First-principles data

At the r²SCAN level, a beryllium atom occupying a hafnium lattice site (Be_Hf) in monoclinic HfO2 (P21/c, monoclinic) (charge state -2, C1 symmetry) shows an average distance between the defect Be atom and 3 neighboring O atoms of 1.554 Å and a net spin magnetic moment of 0 μ_B.